Computed values

Si2N2O, recoiling Si atom, sinoite structure, axes c < b < a, bonded to 3 N and 1 O, 200-atom cell at 0 K, kicked along [-0.25 0.69 1], 46° from pointing at a bonded neighbour, on a line that passes 0.5 Å from the O atom 3.3 Å ahead, one trajectory after a recoil of 46.9 eV / r²SCAN molecular dynamics / number of vacant N sites left: 0.00 / number of vacant O sites left: 1 / number of vacant Si sites left: 0.00 / number of atoms left out of place (interstitial, shifted or on another element's site): 1 / number of atoms that took a like atom's site: 0.00 / final distance of the struck atom from its site: 0.0 Å